Calculated properties

OH/H-terminated Si(100)-(2×1) (one of each per dimer, all OH on the same side of the dimer row), Si atom (in SiH3; bonded to 3 H, and to Si of the surface) of reacted Si2H6 (split into SiH3 (on Si) and H4OSi (with OH from the slab, with no bond to the surface)), at a coverage of 0.85/nm² | HSE06 ΔSCF on r²SCAN+rVV10 geometries (remark: its lab check passed, but had no case like this; other products may be lower) | Si 2p3/2 core-level binding energy (CLBE, from the surface's pre-adsorption vacuum level, aligned to one measured peak): 104.65 eV | EB(Si 2p3/2) − EB(substrate Si 2p3/2): 0.97 eV